DFT results

Q: What does DFT (LDA) give for Hf4Al3 (space group P6/mmm)?
A: The theoretical band gap is 0.00 eV.

Measurements on LaAlO3 (perovskite, R-3c) find a band gap of 5.6 eV.
Q: What does DFT (LDA) give for lanthanum aluminate (space group Imma)?
A: The theoretical smallest direct gap is 3.658 eV.